Simulation summary

beta-trisilicon tetranitride, started as P63 by PET-OMat-S (machine-learned potential) => total energy with respect to the P31c structure 3.49 meV per atom